{"formula": "ruthenium at the Σ7 (321)[-111] symmetric tilt grain boundary in fcc iridium", "case": "one segregated atom for every 0.83 nm² of boundary", "xc": "r2SCAN", "remark": "this method missed its lab check", "segregation energy from a substitutional site in bulk Ir (negative if bound) (most stable site) [eV]": -0.03}